First-principles data

crystal, symmetry, functional, remark, result
In2Se5, No. 9, HSE06+SOC, -, intrinsic carrier concentration at 900 K 7.8e+14 cm⁻³
SnAu2K2S4, No. 2, r2SCAN+SOC, -, intrinsic carrier concentration at 900 K 4.8e+14 cm⁻³
K3BP2, No. 15, r2SCAN+SOC, -, intrinsic carrier concentration at 900 K 8.2e+14 cm⁻³
CuAgBa2S2F2, No. 115, r2SCAN+SOC, -, intrinsic carrier concentration at 900 K 8.5e+14 cm⁻³
InS (indium monosulfide), No. 160, r2SCAN+SOC, -, intrinsic carrier concentration at 600 K 1.2e+14 cm⁻³
BaCuSF (barium copper sulfur fluoride), No. 129, r2SCAN+SOC, -, intrinsic carrier concentration at 900 K 1.5e+15 cm⁻³
LaI3 (lanthanum iodide), No. 63, r2SCAN+SOC, -, intrinsic carrier concentration at 900 K 6.9e+14 cm⁻³
AgCu(BF4)2, P-3m1, r2SCAN+SOC, "The undoped crystal's own electrons and holes change the coefficient by 10 μV/K or more up to 10¹⁹ per cm³ at 600 K and up to 10²⁰ at 900 K, and the second set's often at heavier doping and lower temperature too. Those values, of which some even have their sign reversed, hang on the gap, and on giving electrons and holes the same relaxation time. r2SCAN usually makes a gap too narrow. HSE06 gives these bands a gap of 3.28 eV; The holes are so heavy that they may hop rather than move in bands, which the calculation assumes", intrinsic carrier concentration at 600 K 1.6e+16 cm⁻³
BeNaSb, No. 194, HSE06+SOC, -, intrinsic carrier concentration at 600 K 3.5e+14 cm⁻³
alpha-lanthanum sulfide, -, r2SCAN+SOC, "The undoped crystal's own electrons and holes change the coefficient by 10 μV/K or more up to 10¹⁸ per cm³ at 900 K, and the second set's often at heavier doping and lower temperature too. Those values hang on the gap, and on giving electrons and holes the same relaxation time. r2SCAN usually makes a gap too narrow. HSE06 gives these bands a gap of 1.68 eV", intrinsic carrier concentration at 600 K 3.2e+14 cm⁻³
half-Heusler SnCoV, No. 216, HSE06+SOC, -, intrinsic carrier concentration at 600 K 2.3e+15 cm⁻³; intrinsic carrier concentration at 900 K 3.4e+17 cm⁻³
alpha-Ce(SO4)2·4H2O, -, r2SCAN+SOC, "The undoped crystal's own electrons and holes change the coefficient by 10 μV/K or more up to 10¹⁸ per cm³ at 900 K, and the second set's often at heavier doping and lower temperature too. Those values hang on the gap, and on giving electrons and holes the same relaxation time. r2SCAN usually makes a gap too narrow. HSE06 gives these bands a gap of 2.56 eV; The holes are so heavy that they may hop rather than move in bands, which the calculation assumes", intrinsic carrier concentration at 600 K 1.7e+16 cm⁻³